According to r2SCAN+rVV10, C$_{14}$H$_{17}$NO$_{3}$ (No. 9) has an electron effective mass m$_{n}$* (density of states) of 9.3 m₀, an effective DOS N$_{c}$ (T = 300 K) of 7.1e+20 cm^-3, an energy separation to the next conduction band of 0.00 eV, a hole effective mass of 4.4 m₀, a valence-band density-of-states effective mass of 12 m₀ and a 300 K effective density of valence-band states N$_{V}$ of 1.1e+21 cm^-3.
At the r²SCAN level, BaRhTeO$_{6}$ (No. 149) shows an electron effective mass m$_{n}$* (density of states) of 27 m₀, an effective DOS N$_{c}$ (T = 300 K) of 3.5e+21 cm^-3, a splitting between the lowest CB and the next like-spin CB of 0.00 eV, a hole effective mass of 27 m₀, a valence-band density-of-states effective mass of 14 m₀ and a 300 K effective density of valence-band states N$_{V}$ of 1.3e+21 cm^-3.
At the r2SCAN+rVV10 level, Ba$_{4}$SnAs$_{4}$ (No. 137) shows an electron effective mass m$_{n}$* (density of states) of 1.2 m₀, an effective DOS N$_{c}$ (T = 300 K) of 3.2e+19 cm^-3, an energy separation to the next conduction band of 0.40 eV, a hole effective mass of 0.98 m₀, a valence-band density-of-states effective mass of 2.0 m₀ and a 300 K effective density of valence-band states N$_{V}$ of 7e+19 cm^-3.
According to r2SCAN+rVV10, C$_{23}$H$_{32}$N$_{4}$ (No. 1) has an electron effective mass m$_{n}$* (density of states) of 9.2 m₀, an effective DOS N$_{c}$ (T = 300 K) of 7e+20 cm^-3, an energy separation to the next conduction band of 0.34 eV, a hole effective mass of 12 m₀, a valence-band density-of-states effective mass of 9.7 m₀ and a 300 K effective density of valence-band states N$_{V}$ of 7.5e+20 cm^-3.
At the r²SCAN level, Pb$_{4}$Gd$_{3}$BiO$_{14}$ (No. 166) shows an electron effective mass m$_{n}$* (density of states) of 0.45 m₀, an effective DOS N$_{c}$ (T = 300 K) of 7.5e+18 cm^-3, a splitting between the lowest CB and the next like-spin CB of 1.92 eV, an energy of the opposite-spin conduction band minimum above the CBM of 0.02 eV, a hole effective mass of 1.6 m₀ and a valence-band density-of-states effective mass of 2.1 m₀.
At the r2SCAN+rVV10 level, CsLiReBr$_{6}$ (No. 163) shows an electron effective mass m$_{n}$* (density of states) of 10 m₀, an effective DOS N$_{c}$ (T = 300 K) of 8.3e+20 cm^-3, a splitting between the lowest CB and the next like-spin CB of 0.00 eV, a hole effective mass of 8.0 m₀, a valence-band density-of-states effective mass of 6.3 m₀ and a 300 K effective density of valence-band states N$_{V}$ of 4e+20 cm^-3.
At the r2SCAN+rVV10 level, C$_{30}$H$_{38}$N$_{6}$O$_{2}$ (No. 2) shows an electron effective mass m$_{n}$* (density of states) of 3.7 m₀, an effective DOS N$_{c}$ (T = 300 K) of 1.8e+20 cm^-3, an energy separation to the next conduction band of 1.32 eV, a hole effective mass of 2.6 m₀, a valence-band density-of-states effective mass of 5.7 m₀ and a 300 K effective density of valence-band states N$_{V}$ of 3.4e+20 cm^-3.
According to r²SCAN, Tl$_{4}$UO$_{5}$ (No. 87) has an electron effective mass m$_{n}$* (density of states) of 22 m₀, an effective DOS N$_{c}$ (T = 300 K) of 2.6e+21 cm^-3, an energy separation to the next conduction band of 0.41 eV, a hole effective mass of 1.0 m₀, a valence-band density-of-states effective mass of 1.8 m₀ and a 300 K effective density of valence-band states N$_{V}$ of 6.2e+19 cm^-3.
At the r2SCAN+rVV10 level, C6H8N2O4 (P21/c) shows an electron effective mass m$_{n}$* (density of states) of 8.2 m₀, an effective DOS N$_{c}$ (T = 300 K) of 5.9e+20 cm^-3, an energy separation to the next conduction band of 0.00 eV, a hole effective mass of 8.9 m₀, a valence-band density-of-states effective mass of 14 m₀ and a 300 K effective density of valence-band states N$_{V}$ of 1.3e+21 cm^-3.
According to r²SCAN, barite (barium sulfate) has an electron effective mass m$_{n}$* (density of states) of 0.50 m₀, an effective DOS N$_{c}$ (T = 300 K) of 8.8e+18 cm^-3, an energy separation to the next conduction band of 0.27 eV, a hole effective mass of 9.4 m₀, a valence-band density-of-states effective mass of 12 m₀ and a 300 K effective density of valence-band states N$_{V}$ of 1.1e+21 cm^-3.
According to r2SCAN+rVV10, NaCaInBr$_{4}$ (No. 74) has an electron effective mass m$_{n}$* (density of states) of 2.0 m₀, an effective DOS N$_{c}$ (T = 300 K) of 7e+19 cm^-3, an energy separation to the next conduction band of 0.12 eV, a hole effective mass of 1.4 m₀, a valence-band density-of-states effective mass of 4.3 m₀ and a 300 K effective density of valence-band states N$_{V}$ of 2.2e+20 cm^-3.
At the r²SCAN level, Cs2CeGe3O9 (P63/m) shows an electron effective mass m$_{n}$* (density of states) of 39 m₀, an effective DOS N$_{c}$ (T = 300 K) of 6e+21 cm^-3, an energy separation to the next conduction band of 0.00 eV, a hole effective mass of 5.7 m₀, a valence-band density-of-states effective mass of 14 m₀ and a 300 K effective density of valence-band states N$_{V}$ of 1.3e+21 cm^-3.
At the r²SCAN level, LiBiCu$_{2}$O$_{4}$ (No. 129) shows an electron effective mass m$_{n}$* (density of states) of 3.7 m₀, an effective DOS N$_{c}$ (T = 300 K) of 1.8e+20 cm^-3, a splitting between the lowest CB and the next like-spin CB of 0.55 eV, a hole effective mass of 1.9 m₀, a valence-band density-of-states effective mass of 4.4 m₀ and a 300 K effective density of valence-band states N$_{V}$ of 2.3e+20 cm^-3.
According to r²SCAN, K$_{2}$PdCl$_{4}$F$_{2}$ (No. 139) has an electron effective mass m$_{n}$* (density of states) of 2.0 m₀, an effective DOS N$_{c}$ (T = 300 K) of 7e+19 cm^-3, an energy separation to the next conduction band of 0.89 eV, a hole effective mass of 1.4 m₀, a valence-band density-of-states effective mass of 2.8 m₀ and a 300 K effective density of valence-band states N$_{V}$ of 1.2e+20 cm^-3.
According to r2SCAN+rVV10, Rb$_{2}$HfBr$_{5}$F (No. 107) has an electron effective mass m$_{n}$* (density of states) of 3.9 m₀, an effective DOS N$_{c}$ (T = 300 K) of 1.9e+20 cm^-3, an energy separation to the next conduction band of 0.54 eV, a hole effective mass of 1.3 m₀, a valence-band density-of-states effective mass of 3.2 m₀ and a 300 K effective density of valence-band states N$_{V}$ of 1.5e+20 cm^-3.
According to r2SCAN+rVV10, C$_{12}$H$_{18}$N$_{8}$O$_{6}$ (No. 2) has an electron effective mass m$_{n}$* (density of states) of 9.3 m₀, an effective DOS N$_{c}$ (T = 300 K) of 7.2e+20 cm^-3, an energy separation to the next conduction band of 0.00 eV, a hole effective mass of 7.8 m₀, a valence-band density-of-states effective mass of 9.6 m₀ and a 300 K effective density of valence-band states N$_{V}$ of 7.4e+20 cm^-3.
According to r²SCAN, Cu8SiSe6 (Pmn21) has an electron effective mass m$_{n}$* (density of states) of 0.17 m₀, an effective DOS N$_{c}$ (T = 300 K) of 1.8e+18 cm^-3, an energy separation to the next conduction band of 0.75 eV, a hole effective mass of 1.0 m₀, a valence-band density-of-states effective mass of 1.5 m₀ and a 300 K effective density of valence-band states N$_{V}$ of 4.7e+19 cm^-3.
According to r2SCAN+U, RbU$_{2}$O$_{6}$ (No. 74) has an electron effective mass m$_{n}$* (density of states) of 23 m₀, an effective DOS N$_{c}$ (T = 300 K) of 2.7e+21 cm^-3, a splitting between the lowest CB and the next like-spin CB of 0.00 eV, a valence-band density-of-states effective mass of 31 m₀, a 300 K effective density of valence-band states N$_{V}$ of 4.4e+21 cm^-3 and a VB1–VB2 splitting in the spin channel of the VBM of 1.09 eV.
According to r²SCAN, Nb$_{4}$Ni$_{5}$Sn$_{5}$ (No. 82) has an electron effective mass m$_{n}$* (density of states) of 2.1 m₀, an effective DOS N$_{c}$ (T = 300 K) of 7.8e+19 cm^-3, an energy separation to the next conduction band of 0.07 eV, a hole effective mass of 2.3 m₀, a valence-band density-of-states effective mass of 5.8 m₀ and a 300 K effective density of valence-band states N$_{V}$ of 3.5e+20 cm^-3.
At the r²SCAN level, ordered Sr$_{0.25}$Ca$_{0.75}$S (No. 65) shows an electron effective mass m$_{n}$* (density of states) of 0.89 m₀, an effective DOS N$_{c}$ (T = 300 K) of 2.1e+19 cm^-3, an energy separation to the next conduction band of 0.02 eV, a hole effective mass of 0.90 m₀, a valence-band density-of-states effective mass of 1.6 m₀ and a 300 K effective density of valence-band states N$_{V}$ of 5.2e+19 cm^-3.
At the r²SCAN level, NaSr$_{3}$TaO$_{6}$ (No. 167) shows an electron effective mass m$_{n}$* (density of states) of 2.6 m₀, an effective DOS N$_{c}$ (T = 300 K) of 1e+20 cm^-3, an energy separation to the next conduction band of 0.25 eV, a hole effective mass of 4.1 m₀, a valence-band density-of-states effective mass of 8.5 m₀ and a 300 K effective density of valence-band states N$_{V}$ of 6.2e+20 cm^-3.
At the r²SCAN level, Ca3Ti2O7 (Cmcm) shows an electron effective mass m$_{n}$* (density of states) of 1.9 m₀, an effective DOS N$_{c}$ (T = 300 K) of 6.4e+19 cm^-3, an energy separation to the next conduction band of 0.01 eV, a hole effective mass of 5.6 m₀, a valence-band density-of-states effective mass of 12 m₀ and a 300 K effective density of valence-band states N$_{V}$ of 1.1e+21 cm^-3.
According to r²SCAN, Tb$_{3}$Si$_{2}$S$_{8}$I (No. 15) has an electron effective mass m$_{n}$* (density of states) of 1.9 m₀, an effective DOS N$_{c}$ (T = 300 K) of 6.8e+19 cm^-3, an energy separation to the next conduction band of 0.03 eV, a hole effective mass of 1.9 m₀, a valence-band density-of-states effective mass of 2.5 m₀ and a 300 K effective density of valence-band states N$_{V}$ of 1e+20 cm^-3.
At the r2SCAN+rVV10 level, AgHgSI (P212121) shows an electron effective mass m$_{n}$* (density of states) of 0.30 m₀, an effective DOS N$_{c}$ (T = 300 K) of 4.1e+18 cm^-3, an energy separation to the next conduction band of 1.02 eV, a hole effective mass of 1.9 m₀, a valence-band density-of-states effective mass of 4.1 m₀ and a 300 K effective density of valence-band states N$_{V}$ of 2.1e+20 cm^-3.
According to r²SCAN, lithium beryllium phosphate (LiBePO$_{4}$) (No. 82) has an electron effective mass m$_{n}$* (density of states) of 0.58 m₀, an effective DOS N$_{c}$ (T = 300 K) of 1.1e+19 cm^-3, an energy separation to the next conduction band of 1.20 eV, a hole effective mass of 7.2 m₀, a valence-band density-of-states effective mass of 23 m₀ and a 300 K effective density of valence-band states N$_{V}$ of 2.8e+21 cm^-3.
According to r2SCAN+rVV10, TlPb$_{8}$O$_{4}$Br$_{9}$ (No. 85) has an electron effective mass m$_{n}$* (density of states) of 1.7 m₀, an effective DOS N$_{c}$ (T = 300 K) of 5.6e+19 cm^-3, an energy separation to the next conduction band of 0.00 eV, a hole effective mass of 3.6 m₀, a valence-band density-of-states effective mass of 3.8 m₀ and a 300 K effective density of valence-band states N$_{V}$ of 1.9e+20 cm^-3.
According to r2SCAN+rVV10, CsGaGeSe3 (Cmcm) has an electron effective mass m$_{n}$* (density of states) of 0.48 m₀, an effective DOS N$_{c}$ (T = 300 K) of 8.4e+18 cm^-3, an energy separation to the next conduction band of 0.20 eV, a hole effective mass of 0.32 m₀, a valence-band density-of-states effective mass of 0.69 m₀ and a 300 K effective density of valence-band states N$_{V}$ of 1.4e+19 cm^-3.
At the r2SCAN+rVV10 level, RbNaCe$_{2}$S$_{4}$ (No. 74) shows an electron effective mass m$_{n}$* (density of states) of 0.65 m₀, an effective DOS N$_{c}$ (T = 300 K) of 1.3e+19 cm^-3, a splitting between the lowest CB and the next like-spin CB of 0.01 eV, an energy of the opposite-spin conduction band minimum above the CBM of 0.19 eV, a valence-band density-of-states effective mass of 16 m₀ and a 300 K effective density of valence-band states N$_{V}$ of 1.5e+21 cm^-3.
According to r²SCAN, Tl2IrF6 (P-3m1) has an electron effective mass m$_{n}$* (density of states) of 14 m₀, an effective DOS N$_{c}$ (T = 300 K) of 1.4e+21 cm^-3, a splitting between the lowest CB and the next like-spin CB of 2.24 eV, a hole effective mass of 20 m₀, a valence-band density-of-states effective mass of 24 m₀ and a 300 K effective density of valence-band states N$_{V}$ of 3e+21 cm^-3.
According to r2SCAN+rVV10, FeC$_{6}$N$_{6}$H$_{4}$ (No. 14) has an electron effective mass m$_{n}$* (density of states) of 8.7 m₀, an effective DOS N$_{c}$ (T = 300 K) of 6.5e+20 cm^-3, an energy separation to the next conduction band of 0.00 eV, a hole effective mass of 7.2 m₀, a valence-band density-of-states effective mass of 12 m₀ and a 300 K effective density of valence-band states N$_{V}$ of 1.1e+21 cm^-3.
According to r2SCAN+rVV10, CeSe2Br2 (P-1) has an electron effective mass m$_{n}$* (density of states) of 32 m₀, an effective DOS N$_{c}$ (T = 300 K) of 4.5e+21 cm^-3, an energy separation to the next conduction band of 0.07 eV, a hole effective mass of 7.5 m₀, a m$_{h}$* (∥ layers) of 11 m₀ and a valence-band density-of-states effective mass of 7.5 m₀.
At the r2SCAN+rVV10 level, C$_{14}$H$_{8}$N$_{2}$O$_{8}$ (No. 2) shows an electron effective mass m$_{n}$* (density of states) of 5.5 m₀, an effective DOS N$_{c}$ (T = 300 K) of 3.2e+20 cm^-3, an energy separation to the next conduction band of 1.07 eV, a hole effective mass of 2.7 m₀, a valence-band density-of-states effective mass of 8.2 m₀ and a 300 K effective density of valence-band states N$_{V}$ of 5.9e+20 cm^-3.